Formula, Symmetry, Case, Theory, Remark, Result
antiperovskite rubidium auride oxide, Pm-3m, "neutral H at an interstitial site, 40-atom host supercell", HSE06, doubtful, net spin moment of the cell 1 μB
HfTiMo2N4, C2/m, -, HSE06, -, density of states within about 0.4 eV of the Fermi level 0.305 states/eV per atom
B19′ NiTi, -, "(001)-oriented surface, slab thickness = 4.6 Å", rMS-RPBEl, -, work function 3.69 eV
cubic BaNbO3, -, "substitutional W on the Nb site, 1 in every 7 substituted", LDA (VWN), -, density of states within about 0.4 eV of the Fermi level 0.260 states/eV per atom
Ge3SiC4, P-6m2, -, r²SCAN+D3(BJ), -, lattice constant a 3.179 Å; lattice constant c 13.82 Å
Zr3InC, Pm-3m, "substitutional Nb on the Zr site, 16.7% Nb substitution", HSE06, -, density of states within about 0.4 eV of the Fermi level 0.430 states/eV per atom
C54 titanium disilicide, Fddd, "substitutional In on the Ti site, 1 in every 12 substituted", HSE06, -, density of states within about 0.4 eV of the Fermi level 0.273 states/eV per atom
NiTi2O5, Cmcm, -, r2SCAN, -, hole mass (harmonic mean over directions) 1.552 m_e; largest spin moment on one atom 1.653 μB